Calculated properties

Q: What does DFT-r2SCAN give for CoV2 in I4/mcm (on the lattice of Nb2Co)?
A: The mean nearest-neighbour (NN) spacing is 2.564 angstrom and the ⟨d_NN⟩ (V site, 15-fold coordination) is 2.974 angstrom.

Q: What does DD-r²SCANH give for Zn3Pb2MgTe6 in Pmm2?
A: The computed direct gap E_g,dir is 1.620 eV.

Task: estimate the DFT-PBEsol result for InRu2Pa in Fm-3m (-0.8% biaxial strain in the (001) plane).
Answer: mean atomic volume 18 Å^3/atom

Q: What does DFT-r2SCAN give for AgLuS2 in I4_1md?
A: The harmonic mean of the directional hole effective masses is 0.560 m0, the Voigt–Reuss–Hill shear modulus is 28.92 GPa, the VRH-averaged elastic modulus E is 76.75 GPa, the elastic constant C11 is 158.8 GPa and the elastic constant C12 is 57.75 GPa.